Computed values

| Crystal | Symmetry | Functional | avg. NN distance at the Ta site (6 neighbors) [Å] |
|---|---|---|---|
| W₃TaO₈ | #10 | PBE | 2.060 |